## Sc-Zr compound ScZr₂ (space group P6₃/mmc), spin-orbit: if heavy
isotropic Eliashberg theory in r²SCAN results
Tc (isotropic Migdal–Eliashberg): 9.2 K

## barium aluminum germanide (Ba₃Al₂Ge₄) (space group P31m)
isotropic Eliashberg theory in r²SCAN results
Tc (isotropic Migdal–Eliashberg): 7.2 K

## titanium silicon carbide MAX phase
isotropic Eliashberg theory in PBEsol results
Tc (isotropic Migdal–Eliashberg): 0.0 K

## Ag-Ga-Al compound AgGaAl (space group P3m1), spin-orbit: if heavy
isotropic Eliashberg theory in r²SCAN results
Tc (isotropic Migdal–Eliashberg): 1.0 K

## sodium carbide (NaC₆) (space group R-3m), spin-orbit: if heavy
isotropic Eliashberg theory in r²SCAN results
Tc (isotropic Migdal–Eliashberg): 20.4 K

## Sc5S4Cl2 (space group P-3m1), spin-orbit: if heavy
isotropic Eliashberg theory in r²SCAN results
Tc (isotropic Migdal–Eliashberg): 8.7 K

## AlB2-type scandium diboride
isotropic Eliashberg theory in r²SCAN results
Tc (isotropic Migdal–Eliashberg): 0.1 K

## platinum telluride (Pt₂Te₃) (space group P6₃/mmc), spin-orbit: if heavy
Eliashberg theory (on r²SCAN's linear response, with PBEsol's spin-orbit correction) results
Tc (isotropic Migdal–Eliashberg): 2.5 K
anisotropic Migdal–Eliashberg critical temperature Tc (r²SCAN, SOC-corrected where applicable): 2.6 K
electron-phonon interaction constant λ: 0.70
ω_log (r2SCAN, with any SOC correction): 8.9 meV
linear specific heat coefficient γel (r2SCAN, incl. any SOC correction): 11.97 mJ/(mol K²)
London magnetic penetration depth of the defect-free crystal (r2SCAN plus any SOC correction): 72 nm

## Sr₂AlIrAsO₃ (space group P4/nmm), spin-orbit: if heavy
Eliashberg theory (on r²SCAN's linear response, with PBEsol's spin-orbit correction) results
Tc (isotropic Migdal–Eliashberg): 6.4 K
anisotropic Migdal–Eliashberg critical temperature Tc (r²SCAN, SOC-corrected where applicable): 6.7 K
electron-phonon interaction constant λ: 1.10
ω_log (r2SCAN, with any SOC correction): 8.3 meV
linear specific heat coefficient γel (r2SCAN, incl. any SOC correction): 6.56 mJ/(mol K²)
London magnetic penetration depth of the defect-free crystal (r2SCAN plus any SOC correction): 123 nm

## Hf-Nb compound HfNb₅ (space group P-3m1)
isotropic Eliashberg theory in r²SCAN results
Tc (isotropic Migdal–Eliashberg): 19.3 K

## Sc6O5N (space group P-3m1)
isotropic Eliashberg theory in PBEsol results
Tc (isotropic Migdal–Eliashberg): 7.4 K

## AlB2-type magnesium diboride
isotropic Eliashberg theory in PBEsol results
Tc (isotropic Migdal–Eliashberg): 9.5 K
expt.: superconducting temperature = 40 K (AlB2 type, approximate)

## scandium monocarbide (ScC) (space group Pnma)
isotropic Eliashberg theory in r²SCAN results
Tc (isotropic Migdal–Eliashberg): 1.0 K

## La-Y-Cd compound La₆YCd (space group Fm-3m)
isotropic Eliashberg theory in PBEsol results
Tc (isotropic Migdal–Eliashberg): 5.5 K

## vanadium molybdenum carbide (V₃Mo₃C₅) (space group Cm), spin-orbit: if heavy
isotropic Eliashberg theory in r²SCAN results
Tc (isotropic Migdal–Eliashberg): 2.3 K

## Na₂LiMgB₆C₆ (space group P312)
isotropic Eliashberg theory in PBEsol results
Tc (isotropic Migdal–Eliashberg): 21.6 K